First-principles data

- the reaction Ru(cymene)(chd)* + O* → Ru(cyclo[CH2CHCHCHCHCH])(cymene)* + OH* on Ru(10-11), chd: 1,3-cyclohexadiene, cymene: p-cymene: optB88-vdW//rev-vdW-DF2 (remark: the same calculation in rev-vdW-DF2 missed its lab check) activation barrier from reactants adsorbed at infinite separation 1.82 eV